According to DFT-HSE06, Pb4O2(SO4)(OH)2 [P-1] has a calculated band gap of 3.70 eV.
At the DFT-r2SCAN level, Mg4Pt5Al [P4/mmm] shows a Pt–Al nearest-neighbor distance of 2.61 Å and a Mg–Pt nearest-neighbor distance of 2.73 Å.
According to DFT-r2SCAN, ZrCu2Zn [P6_3/mmc] has a bulk resistivity times mean free path along the axis where the product is largest of 19.2 ×10⁻¹⁶ Ω m².
At the DFT-r2SCAN level, HfAu6Zn [C2/m] shows an Au–Zn nearest-neighbor distance of 2.75 Å, a NN Au–Au separation of 2.84 Å and a Hf–Au nearest-neighbor distance of 2.85 Å.
At the DFT-r2SCAN level, YCr4Al8 [I4/mmm] shows a Fermi-level DOS projected onto Y 4d orbitals (per eV per Y atom) of 0.42, a Fermi-level DOS projected onto Cr 3d orbitals (per eV per Cr atom) of 0.40 and a Fermi-level DOS projected onto Al 3p orbitals (per eV per Al atom) of 0.14.
At the r2SCAN shifted to the HSE06 gap level, NaTlIrF6 [P-31c] shows an ordinary refractive index at 589 nm of 1.65 and a refractive index nc at 589 nm of 1.68.
According to DFT-HSE06, SrSc(PO4)2 [C2/m] has a calculated band gap of 2.02 eV.
At the r2SCAN+U level, Fe2Ge3O8 [C2/m] shows an energy above the convex hull of 36 meV per atom and a theoretical density of 5.51 g/cm^3.